Crystal & Symmetry & Case & Functional & Remark & DOS within ~0.2 eV of EF [states/eV per atom] \\
\hline
GeSbTe3 & R3m & 2D sheet, N = 2 layers & DFT-HSE06 & doubtful & 0.377 \\